According to PBEsol on r2SCAN+rVV10 geometries, the IrO2/o-Hf0.5Zr0.5O2/IrO2 stack in short circuit ((001)-oriented Pca2_1 film, O-terminated (100) electrodes) (8 cation planes thick, ordered alloy, rutile IrO2 strained to fit the film, abrupt single-domain model, polarization counted from cubic fluorite, with 1/2 O added and 1/2 H added for each outermost cation at its top interface, polarized away from the top interface) (remark: not checked against measurements; the reference film became distorted at an interface; includes any change in the interface's reconstruction) has an energy change from the stoichiometric interface relative to O2 and H2 at 0 K, uncorrected of -0.85 eV per OH added. According to HSE06 on r2SCAN geometries, a Ga atom (bonded to 4 O; 2.23 Å from the defect) at an O vacancy with two H 4.2 and 7.2 Å away (charge +2; as one H on metal and a hydroxyl; the missing O was bonded to 3 Ga; the metals nearest to the vacant site are Ga at 1.9 Å, Ga at 2.2 Å, Ga at 2.3 Å, Ga at 3.0 Å and Ga at 3.0 Å) in amorphous indium-gallium oxide (1:5 In:Ga) (remark: such values missed their lab check; a learned potential made the glass; the sign means little, as η is near 1) has a ⁷¹Ga quadrupolar coupling constant C_Q of 10.6 MHz. At the rev-vdW-DF2//r2SCAN+rVV10 level, the etch step (*Ge)SiCl3 + H(g) → *Ge• + SiHCl3(g) (H• breaking the last Si-Ge back bond, from the Si side) on H-terminated Ge(111) with one H per top-layer Ge atom (surface area of 1.25 nm² per cell) (remark: not checked against measurements) shows an energy of the separated products relative to the separated reactants of -1.18 eV, a ΔE from separated reactants to adsorbed products, prior to desorption of -1.46 eV and an energy change on desorption of the gaseous product of 0.28 eV. According to HISS, the vacancy–calcium complex (v_O–Ca_Hf) in monoclinic hafnium oxide (O sublattice position coordinated by 3 Hf atoms, mean separation 2.08 Å, total spin magnetization 0 μB (charge state 0), 1 μB (charge state -1), metastable state of the -1 defect) (remark: the host also self-traps holes; such values missed their lab check) has a vertical transition energy for radiative hole capture, initial charge state -1 of 3.57 eV and a vertical photoionization energy for hole emission from charge state 0 of 6.45 eV. According to DD-PBE0 on HSE06 geometries, molybdenum at an interstitial site (Mo_i) in wurtzite gallium nitride (charge +3, spin 3/2, about Cs symmetry, nucleus: Ga with 4 N at 1.81 to 2.07 Å and 1 Mo at 2.44 Å, 2.44 Å from the atom with the most spin, mean of 2 alike) (remark: the isotropic part lacks core polarization) has a gallium-69 contact hyperfine constant of -29.8 MHz and an axial hyperfine coupling constant b of ⁶⁹Ga (with A∥ = a + 2b) of 2.72 MHz. At the PBE0-D3(BJ) on r2SCAN+rVV10 geometries level, the reaction La-O + H2 → La-H + H-O of one molecule with one La-O bond in amorphous La2O3 (at one 2.44 Å bond picked for a low transition state, with the attacked La bonded to 6 O, and the leaving O to 4 La at angles of 90°, 119° and 137° to the bond) (remark: a learned potential made the glass) shows a theoretical zone-centre energy gap of the cell prior to the molecule's arrival of 5.41 eV and a theoretical Eg(Γ) of the cell in the reactant complex of 5.52 eV. According to RPBE//r2SCAN+rVV10, the reaction O-H* + O-SiMe2Cl* → (O)2SiMe2* + HCl (later ligand exchange; following O-H* + SiMe2Cl2 → O-SiMe2Cl* + HCl; the grafted Si is bonded to one O of the surface) on a-SiO2 with 4.1 OH/nm² (A = 1.45 nm² per surface cell) (remark: r2SCAN+rVV10 missed its lab check on barriers; one patch of a glass that a learned potential made) has a forward activation energy of 1.35 eV and an activation energy of the reverse reaction starting from the adsorbed products of 1.10 eV. According to HISS, a Ga vacancy near the interface of SiO2 on the polar faces of GaN (3.3 Å into the GaN from interface 1, the Ga face, (0001), of GaN against SiO2, at a site bonded to 4 N) (remark: one site in one model; a broken-symmetry spin state; the same calculation in HSE06 missed its lab check) has a defect effective U parameter centered on charge state 0 of 0.53 eV.